DFT results

ZrPtSSe3 (Cm, No. 8), 2D sheet, 1 layer | HSE06+D3 | electron effective mass 0.38 electron masses